First-principles data

[r²SCAN] alpha-IrSn4, silicon dissolved at low concentration (remark: it replaces Sn; with a chemical potential of 0.0 eV for the replaced atom): heat of solution ΔH_sol from the pure element = 0.32 eV